According to LAK on r2SCAN geometries, a Ga atom (bonded to 4 O; 3.08 Å from the defect) at interstitial H (charge +1; as a hydroxyl; nearest metals Zn at 2.3 Å, In at 2.5 Å, Zn at 2.8 Å, In at 2.9 Å and Zn at 3.1 Å) in melt-quenched amorphous InGaZnO₄ (quench rate 270 K/ps) (remark: such values missed their lab check; a learned potential made the glass) has a C_Q(⁷¹Ga) of 13.8 MHz.